formula  system  functional  remark  energy of reaction of the pristine film with H₂O, per charge pair formed on its faces (negative if exothermic) [eV]
a free-standing (101) film of 8 cation layers cut from polar orthorhombic (Pca21) HfO2  polar axis c, at +1.5% biaxial strain, with 1 × (OH⁻ added on the positive face and H⁺ added on the negative face) per 37 Å² cell  HSE06 on r2SCAN+rVV10 geometries  not checked against measurements; the bare film is only metastable  -2.727